DFT results

Si, $\mathrm{Sn_{Si}}$-$\mathrm{Si_{i}}$ complex, charge +1, spin 1/2, about Cs symmetry, nucleus: Si with 3 Si at 2.33 to 2.34 Å and 1 Sn at 2.53 Å, 4.7 Å from the atom with the most spin
functional: r2SCAN on HSE06 geometries
remark: this charge is never the stable one; the isotropic part lacks core polarization
isotropic hyperfine constant a(²⁹Si): -34.9 MHz
A$_{dip}$(²⁹Si) (A∥ = A$_{iso}$ + 2A_dip): -1.83 MHz

4H-SiC in P63mc, interstitial Rh, net spin 1 μB at charge +2 and 2 μB at charge +1
functional: DD-r2SCAN
remark: the spin is unsure; such values missed their lab check
emission linewidth at 0 K for electron capture by the +2 charge state: 0.37 eV

wurtzite AlN in P63mc, Pt on Al's site, charge -3, Pt relaxed off the site, no free-carrier scattering, 1e20 defects/cm³, 300 K, relaxation-time approximation
functional: PBEsol (partly with r2SCAN force constants) + T-matrix and Boltzmann transport
remark: the same calculation in r2SCAN missed its lab check on dopants that give free carriers; the defect's scattering is probably a little low
phonon frequency at 50% cumulative lattice thermal conductivity: 6.4 THz
phonon mean free path ℓ at which the normalised accumulated κ is 50%: 33 nm

β-Ga$_2$O$_3$ in No. 12, $\mathrm{Li_{Ga}}$, Ga_tet site, q = -2, direction-averaged, no scattering from free electrons or holes
functional: HSE06 (partly with r2SCAN force constants) + T-matrix and Boltzmann transport
remark: the same calculation in r2SCAN missed its lab check on dopants that give free carriers; the defect's scattering is probably a little low; the change in the bonds probably reaches beyond the atoms calculated
300 K lattice thermal conductivity at a defect density of 1E17 cm-3: 16.2 W/mK
k$_L$ (300 K, defect conc. 1e18 cm⁻³): 16.2 W/mK
phonon thermal conductivity at 300 K and a defect density of 1 × 10¹⁹ cm⁻³: 16.0 W/mK
κ$_{ph}$ (T = 300 K, N$_{def}$ = 1 × 10²⁰ cm⁻³): 14.4 W/mK
κ$_{lat}$(300 K) at a defect concentration of 1×10²¹ cm⁻³: 9.11 W/mK

bare amorphous InGaZnO4, C atom (in C4H10In; bonded to 3 H and C; one of 2 alike) of reacted InEt3 (split into C4H10In (on O) and C2H5 (on In)), coverage 0.86 per nm²
functional: PBEsol ΔSCF on r2SCAN+rVV10 geometries
remark: not checked against measurements; one small patch, and a learned potential made the glass; other products may be lower
core-level C 1s binding-energy shift (relative to C bonded to 3 H and C in gaseous InEt3): 0.25 eV

HCO adsorbed on Mo(110) precovered with 10.7 F per nm², 1.12 nm² cell
functional: RPBE//rev-vdW-DF2
remark: the same calculation in rev-vdW-DF2 missed its lab check on clean surfaces; the layer rearranges into a higher form than its reference, and a lower one may exist; the layer has a lower arrangement that the search missed
ΔE$_{form}$ with CH$_4$, H$_2$O and H$_2$ gases as the energy reference: 1.15 eV
adsorption energy relative to that on the clean surface (positive = destabilized): 0.19 eV

wurtzite-type ZnO with magnesium substituted on 50% of the cation sites, (0001) epitaxial film, +2% biaxial strain, alloy modeled by one Zn$_{24}$Mg$_{24}$O$_{48}$ SQS
functional: PBEsol
remark: the same calculation in HSE06 missed its lab check
calculated bandgap energy (counting any defect levels): 1.82 eV

cubic AlP, $\mathrm{H_{P}}$, 1×10²⁰ cm⁻³ defects in the +2 charge state, H displaced from the lattice site on relaxation, without phonon–carrier scattering
functional: HSE06 (partly with r2SCAN force constants) + T-matrix and Boltzmann transport
remark: the same calculation in r2SCAN missed its lab check on dopants that give free carriers; the defect's scattering is probably a little low
κ$_{lat}$ at 300 K with the defect modeled as a pure force-constant perturbation: 38.4 W/mK